Computed values

* Cu2MnGeSe4 (space group Pmn21): DFT-r2SCAN field gradient Vzz (Cu) -1.66 ×10²¹ V/m², field gradient's asymmetry (Cu) 0.64, quadrupole coupling size (Cu) 8.81 MHz, highest NQR line (Cu) 4.70 MHz, field gradient Vzz (Mn) 1.16 ×10²¹ V/m², field gradient's asymmetry (Mn) 0.20
* Y5BTe4 (space group I4, No. 79): r²SCAN+rVV10 absorption of a small sphere in water (400 to 700 nm) 12 μm²/μm³, absorption of a small sphere in water (700 to 1350 nm) 11 μm²/μm³
* Sc4Ru2CuIn (space group R-3m, No. 166): DFT-r2SCAN mean interband ε2 from 800 to 2500 nm 30
* Ti5GaGe3 (space group P63/mcm): DFT-r2SCAN nearest neighbours (Ti–Ga) 2.54 Å, nearest neighbours (Ti–Ge) 2.63 Å, nearest neighbours (Ti–Ti) 2.67 Å